Relaxed structures from a DFT study of (CH3)2NNH2 adsorbed on Ru(0001) precovered with 1.9 chd per nm²

They can include metastable forms and reference structures, such as a clean host or a free molecule. Learned potentials proposed many of the starting structures, and made any amorphous part.

A slab (C20H32N2Ru100), relaxed in rev-vdW-DF2 with the first 50 atoms held:
154
Lattice="13.5531 0 0 -6.7765 11.7373 0 0 0 22.5" pbc="T T F"
Ru 0 1.565 6
Ru 2.711 1.565 6
Ru 5.421 1.565 6
Ru 8.132 1.565 6
Ru 10.842 1.565 6
Ru -1.355 3.912 6
Ru 1.355 3.912 6
Ru 4.066 3.912 6
Ru 6.777 3.912 6
Ru 9.487 3.912 6
Ru -2.711 6.26 6
Ru 0 6.26 6
Ru 2.711 6.26 6
Ru 5.421 6.26 6
Ru 8.132 6.26 6
Ru -4.066 8.607 6
Ru -1.355 8.607 6
Ru 1.355 8.607 6
Ru 4.066 8.607 6
Ru 6.776 8.607 6
Ru -5.421 10.955 6
Ru -2.711 10.955 6
Ru 0 10.955 6
Ru 2.711 10.955 6
Ru 5.421 10.955 6
Ru 1.355 0.782 8.138
Ru 4.066 0.782 8.138
Ru 6.777 0.782 8.138
Ru 9.487 0.782 8.138
Ru 12.198 0.782 8.138
Ru 0 3.13 8.138
Ru 2.711 3.13 8.138
Ru 5.421 3.13 8.138
Ru 8.132 3.13 8.138
Ru 10.843 3.13 8.138
Ru -1.355 5.477 8.138
Ru 1.355 5.477 8.138
Ru 4.066 5.477 8.138
Ru 6.777 5.477 8.138
Ru 9.487 5.477 8.138
Ru -2.711 7.825 8.138
Ru 0 7.825 8.138
Ru 2.711 7.825 8.138
Ru 5.421 7.825 8.138
Ru 8.132 7.825 8.138
Ru -4.066 10.172 8.138
Ru -1.355 10.172 8.138
Ru 1.355 10.172 8.138
Ru 4.066 10.172 8.138
Ru 6.777 10.172 8.138
Ru 2.709 1.564 10.249
Ru 9.488 3.907 10.248
Ru -0.008 1.564 10.294
Ru 5.411 1.565 10.288
Ru 8.126 1.566 10.275
Ru 10.834 1.561 10.277
Ru -1.356 3.915 10.279
Ru 1.357 3.91 10.263
Ru 4.064 3.904 10.256
Ru 6.781 3.917 10.29
Ru 0 6.249 10.265
Ru 8.122 6.25 10.276
Ru -2.714 6.258 10.265
Ru 2.707 6.25 10.274
Ru 5.426 6.255 10.266
Ru -4.066 8.619 10.289
Ru -1.355 8.614 10.258
Ru 1.351 8.606 10.273
Ru 4.077 8.619 10.288
Ru 6.776 8.614 10.261
Ru -5.404 10.944 10.288
Ru 5.426 10.948 10.258
Ru -2.703 10.963 10.271
Ru -0.006 10.954 10.263
Ru 2.721 10.956 10.274
Ru 1.341 0.784 12.329
Ru 6.777 0.827 12.318
Ru 12.2 0.784 12.331
Ru -0.01 3.12 12.331
Ru 2.728 3.15 12.32
Ru 5.437 3.132 12.325
Ru 10.822 3.136 12.315
Ru 8.128 3.156 12.333
Ru 4.044 5.439 12.3
Ru 9.461 5.461 12.318
Ru -2.743 7.777 12.307
Ru 2.743 7.797 12.304
Ru 8.17 7.823 12.303
Ru 6.771 10.163 12.328
Ru 9.489 0.818 12.413
Ru -1.392 5.452 12.407
Ru 1.395 5.492 12.389
Ru 6.764 5.476 12.412
Ru 0.017 7.795 12.362
Ru 5.447 7.802 12.378
Ru -1.337 10.135 12.353
Ru 4.066 10.133 12.395
Ru 1.371 10.17 12.359
Ru 4.073 0.836 12.474
Ru -4.048 10.13 12.455
H 1.102 0.894 14.241
C -2.701 10.505 14.342
H 11.932 0.627 14.437
H -0.054 3.408 14.404
C 0.134 7.162 14.437
C 1.957 10.396 14.432
C 8.62 0.107 14.476
C 4.396 0.185 14.516
C 1.255 6.172 14.465
C -1.191 6.565 14.473
N 5.869 7.41 14.498
H -1.86 9.788 14.496
C 3.366 9.89 14.455
C 9.758 0.966 14.598
C 3.338 1.147 14.58
C -1.397 5.152 14.586
C -4.043 10.04 14.627
H 7.629 0.539 14.683
H 4.388 5.307 14.713
N 6.379 6.029 14.656
H 2.202 6.676 14.735
H -2.047 7.227 14.686
H 6.649 8.058 14.681
H 3.366 8.812 14.713
H 5.394 0.443 14.88
H 9.534 2.002 14.876
H 3.621 2.144 14.931
H -2.412 4.849 14.868
H -4.121 8.99 14.932
C 1.945 0.702 14.991
H 8.36 6.644 15.023
H 0.247 8.092 15.016
H 1.198 9.849 15.013
C 11.07 0.426 15.14
C -0.292 4.256 15.117
H 5.127 7.591 15.195
H 5.635 4.183 15.311
C 5.32 5.235 15.304
H 1.854 4.313 15.438
C 1 5.011 15.432
H -5.965 10.645 15.409
C 4.247 10.664 15.444
C -4.913 10.979 15.438
C 7.585 6.031 15.509
H 5.273 10.258 15.463
H 7.956 4.999 15.564
H 1.594 1.366 15.805
H 11.35 0.994 16.048
H -0.656 3.72 16.015
H 5.144 5.595 16.338
H 0.912 5.432 16.457
H 7.35 6.411 16.523
H 3.822 10.531 16.463
H -4.587 10.922 16.498

A slab (C20H32N2Ru100), relaxed in rev-vdW-DF2 with the first 50 atoms held:
154
Lattice="13.5531 0 0 -6.7765 11.7373 0 0 0 22.5" pbc="T T F"
Ru 0 1.565 6
Ru 2.711 1.565 6
Ru 5.421 1.565 6
Ru 8.132 1.565 6
Ru 10.842 1.565 6
Ru -1.355 3.912 6
Ru 1.355 3.912 6
Ru 4.066 3.912 6
Ru 6.777 3.912 6
Ru 9.487 3.912 6
Ru -2.711 6.26 6
Ru 0 6.26 6
Ru 2.711 6.26 6
Ru 5.421 6.26 6
Ru 8.132 6.26 6
Ru -4.066 8.607 6
Ru -1.355 8.607 6
Ru 1.355 8.607 6
Ru 4.066 8.607 6
Ru 6.776 8.607 6
Ru -5.421 10.955 6
Ru -2.711 10.955 6
Ru 0 10.955 6
Ru 2.711 10.955 6
Ru 5.421 10.955 6
Ru 1.355 0.782 8.138
Ru 4.066 0.782 8.138
Ru 6.777 0.782 8.138
Ru 9.487 0.782 8.138
Ru 12.198 0.782 8.138
Ru 0 3.13 8.138
Ru 2.711 3.13 8.138
Ru 5.421 3.13 8.138
Ru 8.132 3.13 8.138
Ru 10.843 3.13 8.138
Ru -1.355 5.477 8.138
Ru 1.355 5.477 8.138
Ru 4.066 5.477 8.138
Ru 6.777 5.477 8.138
Ru 9.487 5.477 8.138
Ru -2.711 7.825 8.138
Ru 0 7.825 8.138
Ru 2.711 7.825 8.138
Ru 5.421 7.825 8.138
Ru 8.132 7.825 8.138
Ru -4.066 10.172 8.138
Ru -1.355 10.172 8.138
Ru 1.355 10.172 8.138
Ru 4.066 10.172 8.138
Ru 6.777 10.172 8.138
Ru 1.352 3.909 10.246
Ru 2.715 10.952 10.248
Ru -0.012 1.561 10.252
Ru 2.699 1.559 10.283
Ru 5.427 1.558 10.284
Ru 8.113 1.559 10.289
Ru 10.845 1.564 10.286
Ru -1.359 3.936 10.275
Ru 4.068 3.914 10.291
Ru 6.781 3.908 10.255
Ru 9.479 3.91 10.253
Ru 5.415 6.25 10.27
Ru -2.723 6.266 10.264
Ru -0.007 6.264 10.274
Ru 2.717 6.254 10.268
Ru 8.14 6.253 10.282
Ru -4.063 8.598 10.268
Ru -1.352 8.605 10.278
Ru 1.364 8.618 10.289
Ru 4.067 8.611 10.252
Ru 6.784 8.609 10.276
Ru 0.007 10.944 10.263
Ru -5.431 10.961 10.283
Ru -2.711 10.959 10.277
Ru 5.429 10.955 10.265
Ru 4.041 0.83 12.315
Ru 9.512 0.778 12.316
Ru 12.216 0.779 12.333
Ru 2.712 3.13 12.319
Ru 5.418 3.139 12.334
Ru 8.103 3.146 12.321
Ru 10.847 3.119 12.314
Ru 0.021 3.171 12.303
Ru 1.334 5.455 12.298
Ru 6.758 5.468 12.322
Ru 0.044 7.815 12.305
Ru 5.448 7.829 12.296
Ru 8.096 7.796 12.311
Ru -4.036 10.167 12.321
Ru -1.379 10.178 12.341
Ru 4.082 10.158 12.306
Ru 1.346 0.819 12.446
Ru 4.063 5.469 12.406
Ru 2.737 7.782 12.377
Ru -2.67 7.863 12.353
Ru 6.735 0.791 12.452
Ru 9.433 5.445 12.491
Ru -1.326 5.512 12.453
Ru 6.819 10.116 12.488
Ru 1.408 10.153 12.488
H 9.676 0.921 14.25
H -3.861 9.99 14.247
H 10.877 2.937 14.266
C -2.373 6.54 14.33
C -0.414 11.17 14.334
C -0.02 0.449 14.388
C 9.799 6.103 14.519
N 3.191 7.347 14.51
H -2.178 7.633 14.464
C 0.645 10.174 14.511
H -1.458 10.811 14.483
C 6.426 10.777 14.541
C 6.637 0.826 14.62
C 1.341 0.894 14.611
H 12.714 1.177 14.557
C 9.513 4.703 14.603
C -1.284 5.632 14.623
N 3.717 5.972 14.646
C 7.473 9.803 14.602
C 2.01 10.607 14.587
H 1.75 5.194 14.709
H 3.982 7.991 14.661
H 5.768 1.432 14.905
H 1.44 1.947 14.902
H -0.347 6.117 14.923
H 9.068 6.844 14.859
H 0.351 9.182 14.872
H 5.408 10.524 14.855
C 9.099 0.297 15.011
C 10.612 3.742 15.029
H 8.511 4.442 14.957
H 5.694 6.612 14.996
H 7.178 8.808 14.952
H 2.724 9.874 14.974
C -4.681 10.229 15.009
H 2.478 7.515 15.239
H 3.029 4.112 15.31
C 2.682 5.153 15.3
H 3.268 0.282 15.372
H 8.1 2.173 15.449
H -0.813 3.692 15.448
C -4.563 11.696 15.423
C 7.871 1.095 15.452
C -1.641 4.423 15.461
H 5.324 4.951 15.512
C 4.935 5.979 15.482
H 9.845 0.268 15.829
H -4.339 9.576 15.836
H 10.232 3.11 15.854
H 2.502 5.511 16.335
H 1.906 0.042 16.488
H 7.642 0.821 16.504
H -1.759 4.755 16.515
H 4.707 6.336 16.505

A slab (C20H32N2Ru100), relaxed in rev-vdW-DF2 with the first 50 atoms held:
154
Lattice="13.5531 0 0 -6.7765 11.7373 0 0 0 22.5" pbc="T T F"
Ru 0 1.565 6
Ru 2.711 1.565 6
Ru 5.421 1.565 6
Ru 8.132 1.565 6
Ru 10.842 1.565 6
Ru -1.355 3.912 6
Ru 1.355 3.912 6
Ru 4.066 3.912 6
Ru 6.777 3.912 6
Ru 9.487 3.912 6
Ru -2.711 6.26 6
Ru 0 6.26 6
Ru 2.711 6.26 6
Ru 5.421 6.26 6
Ru 8.132 6.26 6
Ru -4.066 8.607 6
Ru -1.355 8.607 6
Ru 1.355 8.607 6
Ru 4.066 8.607 6
Ru 6.776 8.607 6
Ru -5.421 10.955 6
Ru -2.711 10.955 6
Ru 0 10.955 6
Ru 2.711 10.955 6
Ru 5.421 10.955 6
Ru 1.355 0.782 8.138
Ru 4.066 0.782 8.138
Ru 6.777 0.782 8.138
Ru 9.487 0.782 8.138
Ru 12.198 0.782 8.138
Ru 0 3.13 8.138
Ru 2.711 3.13 8.138
Ru 5.421 3.13 8.138
Ru 8.132 3.13 8.138
Ru 10.843 3.13 8.138
Ru -1.355 5.477 8.138
Ru 1.355 5.477 8.138
Ru 4.066 5.477 8.138
Ru 6.777 5.477 8.138
Ru 9.487 5.477 8.138
Ru -2.711 7.825 8.138
Ru 0 7.825 8.138
Ru 2.711 7.825 8.138
Ru 5.421 7.825 8.138
Ru 8.132 7.825 8.138
Ru -4.066 10.172 8.138
Ru -1.355 10.172 8.138
Ru 1.355 10.172 8.138
Ru 4.066 10.172 8.138
Ru 6.777 10.172 8.138
Ru 2.71 6.262 10.249
Ru -0.005 1.562 10.251
Ru 2.714 1.567 10.275
Ru 5.42 1.559 10.258
Ru 8.125 1.566 10.264
Ru 10.842 1.569 10.274
Ru -1.352 3.91 10.27
Ru 1.362 3.906 10.285
Ru 4.056 3.914 10.281
Ru 6.777 3.907 10.28
Ru 9.486 3.905 10.267
Ru 8.138 6.25 10.258
Ru -2.713 6.267 10.258
Ru 0.004 6.27 10.29
Ru 5.414 6.261 10.276
Ru -4.071 8.603 10.281
Ru -1.365 8.62 10.271
Ru 1.338 8.598 10.289
Ru 4.064 8.603 10.282
Ru 6.77 8.611 10.266
Ru -5.425 10.955 10.277
Ru -2.695 10.953 10.289
Ru 0.001 10.954 10.25
Ru 2.718 10.956 10.297
Ru 5.424 10.954 10.261
Ru 1.335 0.792 12.325
Ru 4.078 0.793 12.328
Ru 6.759 0.81 12.32
Ru 9.497 0.782 12.333
Ru 12.226 0.769 12.318
Ru 0.014 3.124 12.317
Ru 5.427 3.133 12.321
Ru -1.32 5.428 12.305
Ru 1.356 5.468 12.329
Ru 4.048 5.476 12.324
Ru 6.728 5.456 12.311
Ru -2.716 7.793 12.349
Ru 2.7 7.791 12.325
Ru -4.059 10.213 12.311
Ru 1.373 10.184 12.33
Ru 4.072 10.182 12.334
Ru 2.714 3.128 12.428
Ru 10.878 3.101 12.404
Ru 8.089 3.153 12.38
Ru 9.469 5.45 12.37
Ru 5.383 7.824 12.408
Ru 8.129 7.851 12.36
Ru 6.836 10.194 12.382
Ru -0.015 7.776 12.451
Ru -1.351 10.226 12.49
H 1.639 10.267 14.232
C -1.339 8.13 14.35
H 9.557 1.046 14.38
C 9.314 4.801 14.446
C 7.741 8.307 14.444
C 7.442 9.771 14.442
H 4.384 10.009 14.426
C 8.211 3.791 14.465
C 10.647 4.225 14.486
H -2.175 7.41 14.505
C 6.572 7.454 14.49
C -1.661 9.549 14.527
H 3.833 0.888 14.632
C 10.874 2.813 14.582
C 0.006 7.667 14.619
C 5.241 7.981 14.592
C -0.599 10.508 14.586
H 1.324 1.101 14.701
N 2.764 3.355 14.667
H 7.246 4.259 14.727
H -2.06 4.894 14.704
H 6.72 6.39 14.716
H -5.199 10.353 14.685
H 3.622 3.908 14.813
H 1.978 3.997 14.84
H 11.893 2.525 14.865
H 0.099 6.614 14.908
H 4.483 7.249 14.892
H -2.657 9.803 14.902
H -0.871 11.503 14.947
H 9.18 5.737 15.013
H 8.624 7.95 14.996
C 0.798 10.063 14.984
C 9.784 1.894 15.101
C 5.018 9.385 15.128
H 7.636 1.919 15.42
C 8.483 2.627 15.421
H 1.94 8.26 15.37
C 0.891 8.6 15.418
C 6.316 10.144 15.414
H 6.127 11.231 15.398
C 3.866 1.468 15.599
H 4.804 2.043 15.618
C 1.468 1.635 15.678
N 2.727 2.35 15.723
H 0.628 2.335 15.802
H 1.152 10.723 15.8
H 10.156 1.348 15.99
H 4.396 9.333 16.043
H 3.851 0.755 16.435
H 8.563 3.04 16.45
H 6.65 9.883 16.442
H 1.454 0.898 16.493
H 0.583 8.535 16.483

A slab (C20H32N2Ru100), relaxed in rev-vdW-DF2 with the first 50 atoms held:
154
Lattice="13.5531 0 0 -6.7765 11.7373 0 0 0 22.5" pbc="T T F"
Ru 0 1.565 6
Ru 2.711 1.565 6
Ru 5.421 1.565 6
Ru 8.132 1.565 6
Ru 10.842 1.565 6
Ru -1.355 3.912 6
Ru 1.355 3.912 6
Ru 4.066 3.912 6
Ru 6.777 3.912 6
Ru 9.487 3.912 6
Ru -2.711 6.26 6
Ru 0 6.26 6
Ru 2.711 6.26 6
Ru 5.421 6.26 6
Ru 8.132 6.26 6
Ru -4.066 8.607 6
Ru -1.355 8.607 6
Ru 1.355 8.607 6
Ru 4.066 8.607 6
Ru 6.776 8.607 6
Ru -5.421 10.955 6
Ru -2.711 10.955 6
Ru 0 10.955 6
Ru 2.711 10.955 6
Ru 5.421 10.955 6
Ru 1.355 0.782 8.138
Ru 4.066 0.782 8.138
Ru 6.777 0.782 8.138
Ru 9.487 0.782 8.138
Ru 12.198 0.782 8.138
Ru 0 3.13 8.138
Ru 2.711 3.13 8.138
Ru 5.421 3.13 8.138
Ru 8.132 3.13 8.138
Ru 10.843 3.13 8.138
Ru -1.355 5.477 8.138
Ru 1.355 5.477 8.138
Ru 4.066 5.477 8.138
Ru 6.777 5.477 8.138
Ru 9.487 5.477 8.138
Ru -2.711 7.825 8.138
Ru 0 7.825 8.138
Ru 2.711 7.825 8.138
Ru 5.421 7.825 8.138
Ru 8.132 7.825 8.138
Ru -4.066 10.172 8.138
Ru -1.355 10.172 8.138
Ru 1.355 10.172 8.138
Ru 4.066 10.172 8.138
Ru 6.777 10.172 8.138
Ru 2.709 1.573 10.249
Ru 9.489 3.906 10.248
Ru -0.007 1.557 10.291
Ru 5.411 1.563 10.289
Ru 8.123 1.564 10.275
Ru 10.834 1.563 10.278
Ru -1.357 3.91 10.253
Ru 1.354 3.928 10.291
Ru 4.062 3.907 10.255
Ru 6.78 3.917 10.289
Ru -2.705 6.249 10.27
Ru 2.703 6.249 10.28
Ru 8.123 6.25 10.273
Ru -0.011 6.257 10.265
Ru 5.425 6.252 10.269
Ru -4.062 8.617 10.281
Ru -1.351 8.612 10.273
Ru 1.357 8.608 10.272
Ru 4.075 8.614 10.279
Ru 6.776 8.616 10.257
Ru -5.401 10.943 10.287
Ru 5.427 10.949 10.256
Ru -2.7 10.96 10.269
Ru -0.008 10.958 10.261
Ru 2.722 10.958 10.266
Ru 1.343 0.776 12.324
Ru 6.777 0.831 12.32
Ru 12.197 0.767 12.327
Ru -0.016 3.11 12.323
Ru 2.738 3.142 12.321
Ru 5.439 3.133 12.325
Ru 10.822 3.147 12.313
Ru 8.129 3.152 12.332
Ru 4.047 5.446 12.303
Ru 9.469 5.468 12.317
Ru -2.745 7.777 12.303
Ru 0.016 7.846 12.338
Ru 2.754 7.805 12.299
Ru 8.172 7.826 12.297
Ru 1.377 10.166 12.35
Ru 6.773 10.161 12.325
Ru 9.496 0.813 12.408
Ru 6.769 5.475 12.41
Ru 5.451 7.797 12.376
Ru -4.046 10.127 12.448
Ru -1.331 10.112 12.361
Ru 4.064 10.128 12.388
Ru 4.069 0.84 12.482
Ru -1.411 5.455 12.484
Ru 1.379 5.5 12.466
H 1.099 0.808 14.249
H -0.025 2.916 14.265
C 0.357 6.522 14.332
C -2.659 10.533 14.325
H 11.908 0.581 14.447
C 3.347 9.844 14.438
C 1.936 10.346 14.43
C 8.596 0.057 14.468
C 4.407 0.215 14.519
C -1.035 6.108 14.515
N 5.867 7.396 14.495
H 0.571 7.607 14.478
H -1.798 9.831 14.462
C 9.735 0.917 14.592
C 3.322 1.147 14.583
C -1.351 4.714 14.597
C 1.423 5.588 14.635
C -3.983 10.025 14.619
H 7.606 0.488 14.678
H 4.47 5.216 14.726
N 6.42 6.03 14.651
H 6.619 8.069 14.701
H 3.349 8.759 14.681
H 5.398 0.494 14.886
H 9.506 1.95 14.878
H 3.58 2.15 14.939
H -2.36 4.473 14.949
H 2.367 6.05 14.947
H -1.752 6.861 14.855
H -4.023 8.97 14.915
C 1.945 0.659 15.003
C -0.276 3.728 15.025
H 8.385 6.716 14.985
H 1.18 9.797 15.014
C 11.042 0.375 15.145
H 5.104 7.543 15.177
H 5.767 4.165 15.34
C 5.403 5.201 15.318
H -5.91 10.572 15.431
C 4.224 10.61 15.438
C -4.866 10.933 15.448
H 1.844 3.65 15.485
C 1.028 4.391 15.474
H 8.049 5.06 15.532
C 7.639 6.078 15.484
H 5.253 10.209 15.455
H 1.576 1.306 15.821
H -0.679 3.098 15.84
H 11.311 0.935 16.062
H 5.215 5.568 16.348
H 0.896 4.735 16.522
H 7.406 6.449 16.501
H 3.799 10.467 16.456
H -4.524 10.883 16.503
